Computed values

1. Hf2NTa (space group Cmmm): OFR2 volume 15.9 Å³/atom
2. In4AlAs2Sb3 (space group Cm): B3LYP volume 32.5 Å³/atom
3. AgTaTiW (space group P4mm): MACE-MPA-0 (machine-learned potential) volume 17.2 Å³/atom
4. CuAgGe2N2O2 (space group Pm): MACE-MPA-0 (machine-learned potential) volume 14.8 Å³/atom
5. Zr2TaB6 (space group P6/mmm): SevenNet-0 (machine-learned potential) volume 9.9 Å³/atom
6. SrZnAsI (space group R-3m): rVV10 volume 30.5 Å³/atom
7. InSc2Te2Y (space group P4mm), +1.6% biaxial strain in the (001) plane: HISS+SOC volume 27.0 Å³/atom
8. CaIrNiSi2 (space group I-4m2): vdW-DF2 volume 17.4 Å³/atom